DFT results

Q: What does optB88-vdW//rev-vdW-DF2 give for the surface reaction CpHf(N(CH3)2)2(ads) → Hf(N(CH3)2)2(ads) + Cp(ads) on Hf/N-terminated HfN(100) (remark: the same calculation in rev-vdW-DF2 missed its lab check; the barrier may be too low, as DFT didn't follow the whole path; a much lower path may exist; DFT didn't follow the whole path)?
A: The E_a from the adsorbed reactant is 1.17 eV.

Task: estimate the rev-vdW-DF2 result for the reaction SiCH3* → CH3* + Si* on Si/Ti-terminated C54-TiSi2(131) (axes a < b < c) (remark: this method missed its lab check).
Answer: E_a from the adsorbed reactant 0.59 eV

Q: What does rev-vdW-DF2 give for the reaction CCHCHCHCHC* → CCHCHCHCC* + H* on Ir(100) (remark: this method missed its lab check)?
A: The E_a from the adsorbed reactant is 0.49 eV.

Q: What does optB88-vdW//rev-vdW-DF2 give for O2* → 2 O* over amidinate-covered Ru(0001) at a Me-amd density of 3.1 nm⁻² (1.59 nm² cell, Me-amd: N,N'-dimethylacetamidinate) (remark: the same calculation in rev-vdW-DF2 missed its lab check on clean surfaces' barriers)?
A: The E_a from the adsorbed reactant is 0.05 eV and the reverse activation energy relative to the separately adsorbed products is 3.49 eV.

Task: estimate the r²SCAN+rVV10//rev-vdW-DF2 result for the surface reaction CH3CHCH* → CH2CHCH* + H* over η2-CuAl(001) (Al/Cu termination, b < c < a setting) (remark: the same calculation in rev-vdW-DF2 missed its lab check).
Answer: E_a from the adsorbed reactant 1.17 eV

Task: estimate the rev-vdW-DF2 result for the reaction Rh(MeCp)(chd)* → Rh(chd)* + (MeCp)* on Rh(211) precovered with 7.3 CO per nm² (1.78 nm² cell, chd: 1,3-cyclohexadiene) (remark: this method missed its lab check on clean surfaces' barriers).
Answer: E_a from the adsorbed reactant 0.69 eV and transition-state energy referenced to the vapor-phase reactant -1.70 eV

Task: estimate the optB88-vdW//rev-vdW-DF2 result for conversion of adsorbed Mo((CH3)3CN)2(N(CH3)2)2 into Mo((CH3)3CN)2(CH3NCH2)(N(CH3)2)* plus adsorbed H on Mo(110), CH3 precoverage 5.7 nm⁻² (slab area 1.75 × 10⁻¹⁴ cm² per cell) (remark: the same calculation in rev-vdW-DF2 missed its lab check on clean surfaces' barriers; getting through the layer probably has a higher barrier).
Answer: E_a from the adsorbed reactant 1.07 eV and transition-state energy referenced to the vapor-phase reactant -0.06 eV

Task: estimate the r²SCAN+rVV10//rev-vdW-DF2 result for the reaction AlH2(Cp)* → AlH(Cp)* + H* on Al-terminated Ni2Al3(10-11) (remark: the same calculation in rev-vdW-DF2 missed its lab check; an adsorbate's ring lies on the surface, and has nearly left its metal).
Answer: E_a from the adsorbed reactant 0.71 eV

Task: estimate the rev-vdW-DF2 result for the reaction Al(CH3CH(CH2)CH3)3* → Al(CH3CH(CH2)CH3)2* + CH3CH(CH2)CH3* on Al-terminated RuAl(100) precovered with 1.9 acac per nm² (1.61 nm² cell, acac: acetylacetonate) (remark: this method missed its lab check on clean surfaces' barriers; the barrier may be too high, as the path starts above the reactants' lowest state; only an estimate, as no saddle converged).
Answer: E_a from the adsorbed reactant 1.01 eV

Q: What does RPBE//rev-vdW-DF2 give for dissociation of adsorbed Al(N(CH3)2)I into adsorbed Al(N(CH3)2) and an adsorbed I atom on Al-terminated D023-ZrAl3(110)?
A: The E_a from the adsorbed reactant is 0.42 eV.

Task: estimate the r²SCAN+rVV10//rev-vdW-DF2 result for the surface dissociation step CH3CH(CH3)NC(CH)NCH(CH3)CH3* + * → CH3CH(CH3)NC(C)NCH(CH3)CH3* + H* on Co/Si-terminated CoSi2(110) (remark: the same calculation in rev-vdW-DF2 missed its lab check).
Answer: E_a from the adsorbed reactant 0.43 eV

Q: What does RPBE//rev-vdW-DF2 give for the surface reaction Ta(CH3O)5(NH3)(ads) → Ta(CH3OH)(CH3O)4(NH2)(ads) on N-terminated ε-TaN(10-11) (remark: the barrier may be too low, as DFT didn't follow the whole path; a much lower path may exist)?
A: The E_a from the adsorbed reactant is 2.04 eV.